Calculated properties

## Be2SnSiSb4 (space group I-4), (110) surface
DFT (r2SCAN) results
remark: may be polar
specific surface energy: 0.7 J/m²

## Zr2BN (space group Cmcm), (010) surface
DFT (r2SCAN) results
specific surface energy: 1.5 J/m²